Computed values

Crystal & Symmetry & Theory & Result & experiment \\
\hline
orthorhombic lanthanum rhodium oxide & - & DFT-HSE06 & calculated E$_{g}$ (direct) 2.16 eV & band gap 1.35 eV \\
Bi$_{4}$Cs$_{2}$OF$_{12}$ & F$\bar{4}$3m & DFT-HSE06 & calculated E$_{g}$ (direct) 5.63 eV & - \\
AlP & Aem2 & r²SCANh & calculated E$_{g}$ (direct) 3.29 eV; theoretical density 2.22 g/cm³ & AlP (zincblende, F-43m): smallest direct gap 3.62 eV (300 K, excitonic gap, photoluminescence), density 2.401 g/cm³ \\
chalcopyrite AgAlSe2 & I-42d & DFT-HSE06 & calculated E$_{g}$ (direct) 2.31 eV & band gap 2.55 eV (chalcopyrite) \\
bismuth tellurium bromide & P3m1 & DFT-r2SCAN & calculated E$_{g}$ (direct) 1.60 eV & smallest direct gap 0.5 eV (295 K, absorption edge) \\
GaMg$_{4}$LiO$_{6}$ & P3$_{1}$12 & DFT-HSE06 & calculated E$_{g}$ (direct) 6.10 eV; theoretical density 4.12 g/cm³ & - \\
beta-sodium manganese(III) oxide & - & r²SCAN+U & calculated E$_{g}$ (direct) 2.10 eV & - \\
AgNaCl$_{2}$ & R$\bar{3}$m & DFT-HSE06 & calculated E$_{g}$ (direct) 4.22 eV & - \\
ZnPN & Cc & HSEsol & calculated E$_{g}$ (direct) 3.39 eV; theoretical density 4.77 g/cm³; formation energy with respect to competing phases 141 meV atom⁻¹ & - \\
H3P2OBr3 & Cm & r²SCAN+D3 & calculated E$_{g}$ (direct) 2.24 eV & - \\
LuBiO3 & Pnma & DFT-HSE06 & calculated E$_{g}$ (direct) 2.56 eV & - \\
HgSrO$_{2}$ & P6$_{3}$/mmc & DFT-r2SCAN & calculated E$_{g}$ (direct) 2.85 eV & - \\
lanthanum yttriate & P3m1 & DFT-HSE06 & calculated E$_{g}$ (direct) 5.98 eV & - \\
NbReO6 & P4mm & DFT-HSE06 & calculated E$_{g}$ (direct) 1.51 eV & - \\
TlBa2UO6 & Fm-3m & r²SCAN+U & calculated E$_{g}$ (direct) 1.97 eV & - \\
sodium tetrahydroxoborate & I4$_{1}$/a & DFT-HSE06 & calculated E$_{g}$ (direct) 7.80 eV & - \\